DFT results

| formula | system | method | remark | C_Q (e²qQ/h) of ²H [MHz] | electric field gradient asymmetry parameter |
|---|---|---|---|---|---|
| amorphous InGaZnO4 | H atom (of a hydroxyl; nearest O at 0.986 and 1.85 Å; its O has Zn at 2.04 Å (which has 5 O), Ga at 2.17 Å (6 O), In at 2.32 Å (6 O)) at interstitial H (charge +1; as a hydroxyl; nearest metals Zn at 2.2 Å, In at 2.6 Å, Ga at 2.7 Å, In at 2.8 Å and Ga at 2.9 Å) | LAK on r²SCAN geometries | such values missed their lab check, which had only other elements; a learned potential made the glass | 0.228 | 0.08 |